Simulation summary

Task: estimate the vdW-DF-C09 result for MgCuAgGeO4 (I-4) (remark: doubtful: the cell and its end members may not have kept one structure).
Answer: ΔE_mix vs. I-4 MgAg2GeO4 and I-4 MgCu2GeO4 0.039 meV/atom